Computed values

Mg₂GaGe (space group No. 11), neutral Ga self-interstitial, 32 atoms per supercell
functional: SG4
average DOS within approximately ±0.4 eV of the Fermi level: 0.306 states/eV per atom

Ba2AuGa3Al4 (space group P-4m2), La substituting for Ba, 1 in 8
functional: r²SCAN+rVV10+SOC
average DOS within approximately ±0.4 eV of the Fermi level: 0.314 states/eV per atom

AgIn₃Sn₂S₈ (space group No. 160)
functional: GGA-PBEsol
average DOS within approximately ±0.4 eV of the Fermi level: 0.145 states/eV per atom

Ba₄PtPd₂ (space group No. 122)
functional: HSE
average DOS within approximately ±0.4 eV of the Fermi level: 0.469 states/eV per atom

La4IrPdTe2 (space group P2/m), neutral Te-on-Ir antisite, 32-atom cell
functional: r²SCAN+SOC
average DOS within approximately ±0.4 eV of the Fermi level: 0.643 states/eV per atom

Y₃Pd₈Cu (space group No. 8), neutral interstitial C atom, 36 atoms per supercell
functional: r²SCAN
average DOS within approximately ±0.4 eV of the Fermi level: 0.427 states/eV per atom

AuCu₄Si (space group No. 12), neutral Si-on-Au antisite, 24 atoms per supercell
functional: r²SCAN+SOC
average DOS within approximately ±0.4 eV of the Fermi level: 0.300 states/eV per atom

Pd₇GaAs₂Te₂ (space group No. 139)
functional: r²SCAN-L
average DOS within approximately ±0.4 eV of the Fermi level: 0.358 states/eV per atom

rhombohedral Ir₃Te₈, substitutional Se on the Te site (4-fold site), substitution level 1/32
functional: r²SCAN+SOC
average DOS within approximately ±0.4 eV of the Fermi level: 0.324 states/eV per atom

Sc₈RuCu₂ (space group No. 2), neutral Sc self-interstitial, 33 atoms per supercell
functional: r²SCAN
average DOS within approximately ±0.4 eV of the Fermi level: 0.769 states/eV per atom

Zr₄CO (space group No. 30)
functional: HSE
average DOS within approximately ±0.4 eV of the Fermi level: 0.521 states/eV per atom

Pt8Al21 (space group I41/a), Co substituting for Pt (10-fold site), 1 in 16
functional: r²SCAN
average DOS within approximately ±0.4 eV of the Fermi level: 0.199 states/eV per atom

Ta₃Sn (space group No. 223), substitutional Ni on the Sn site, substitution level 1/8
functional: GGA-PBEsol
average DOS within approximately ±0.4 eV of the Fermi level: 1.057 states/eV per atom

Fe9PtNi2 (space group P4/mmm), neutral Fe vacancy (next to 9 Fe, 2 Ni and 2 Pt), 24-atom cell
functional: GGA-PBEsol
average DOS within approximately ±0.4 eV of the Fermi level: 1.015 states/eV per atom
spin polarization near the Fermi level: -41.62 %
total spin magnetic moment of the cell: 48.03 Bohr magnetons
maximum site-projected spin moment: 2.734 Bohr magnetons

Zr₄Zn₂In₅ (space group No. 10), substitutional Hg on the Zn site, 16.7% Hg doping
functional: HSE
average DOS within approximately ±0.4 eV of the Fermi level: 0.328 states/eV per atom

Sc₆SeS₅ (space group No. 12)
functional: GGA-PBEsol
average DOS within approximately ±0.4 eV of the Fermi level: 0.502 states/eV per atom

La₂Ir₄NiGe₃ (space group No. 115), substitutional Au on the Ir site (site 1 of 3), substitution level 1/12
functional: r²SCAN+SOC
average DOS within approximately ±0.4 eV of the Fermi level: 0.656 states/eV per atom

Ca₃Rh₈In (space group No. 160), substitutional Pt on the Rh site (site 2 of 4), substitution level 1/32
functional: GGA-PBEsol
average DOS within approximately ±0.4 eV of the Fermi level: 1.014 states/eV per atom

Ni3Zn3Ga (space group R-3m), Si substituting for Ga, 1 in 4
functional: DFT-LDA
average DOS within approximately ±0.4 eV of the Fermi level: 0.452 states/eV per atom

rock-salt ScSe (space group No. 225)
functional: BEEF-vdW
average DOS within approximately ±0.4 eV of the Fermi level: 0.710 states/eV per atom

InSn₂Se₄ (space group No. 122), neutral Sn-on-In antisite, 28 atoms per supercell
functional: HSE
average DOS within approximately ±0.4 eV of the Fermi level: 0.271 states/eV per atom

La₅Cu₂Bi (space group No. 140), substitutional Y on the La site (12-fold site), substitution level 1/20
functional: HSE
remark: doubtful: the cells may differ in a second way, such as a distortion that only some of them made, so their differences needn't come from the stated change
average DOS within approximately ±0.4 eV of the Fermi level: 0.839 states/eV per atom

La2Ni3GaGe4 (space group P-4m2), neutral Ge interstitial, 30-atom cell
functional: r²SCAN+rVV10
average DOS within approximately ±0.4 eV of the Fermi level: 0.364 states/eV per atom

LaPtCu₄ (space group No. 216), substitutional Zn on the Pt site, substitution level 1/4
functional: DFT-LDA
average DOS within approximately ±0.4 eV of the Fermi level: 0.460 states/eV per atom

IrBi₃O₇ (space group No. 63)
functional: HSE
average DOS within approximately ±0.4 eV of the Fermi level: 0.235 states/eV per atom

FeCo₂Ni₂ (space group No. 107)
functional: GGA-PBEsol
average DOS within approximately ±0.4 eV of the Fermi level: 1.143 states/eV per atom
spin polarization near the Fermi level: -40.66 %
maximum site-projected spin moment: 2.515 Bohr magnetons

T′-La₂CuO₄ (space group No. 139)
functional: optPBE-vdW
average DOS within approximately ±0.4 eV of the Fermi level: 0.244 states/eV per atom

Ti₂As (space group No. 157), neutral Ti-site vacancy (12-fold site), 54 atoms per supercell
functional: TM
average DOS within approximately ±0.4 eV of the Fermi level: 0.779 states/eV per atom

Mo₃RuN₄ (space group No. 187), substitutional Mn on the Mo site (site 4 of 4), 16.7% Mn doping
functional: GGA-PBEsol
average DOS within approximately ±0.4 eV of the Fermi level: 0.586 states/eV per atom
spin polarization near the Fermi level: 9.02 %
total spin magnetic moment of the cell: 2.203 Bohr magnetons
maximum site-projected spin moment: 2.135 Bohr magnetons

Si4C3Sn (space group R3m), neutral Si vacancy (next to 1 C), 32-atom cell
functional: r²SCAN
average DOS within approximately ±0.4 eV of the Fermi level: 0.131 states/eV per atom

Cu₂Ti₃CrS₈ (space group No. 166), substitutional N on the S site (next to 1 Cu and 3 Ti), substitution level 1/16
functional: HSE
remark: not the ground state
average DOS within approximately ±0.4 eV of the Fermi level: 0.119 states/eV per atom
maximum site-projected spin moment: 2.911 Bohr magnetons

Ba₆Os₂N₆O (space group No. 148)
functional: GGA-PBEsol
average DOS within approximately ±0.4 eV of the Fermi level: 0.600 states/eV per atom
spin polarization near the Fermi level: 6.40 %
maximum site-projected spin moment: 0.029 Bohr magnetons